With PBE, we obtain for V_C (q = 0) in CNZr3 [R3c, rhombohedral] (30-atom supercell) an average DOS within approximately ±0.4 eV of the Fermi level of 0.650 states/eV per atom.

With PBE, we obtain for V_S (q = 0) (next to 1 Cu and 3 Zr) in CuLiS8Zr4 [I-4m2, tetragonal] (28-atom supercell) (remark: doubtful: the average over energy may be far from the value at the Fermi level itself, and can even change the other way) an average DOS within approximately ±0.4 eV of the Fermi level of 0.447 states/eV per atom.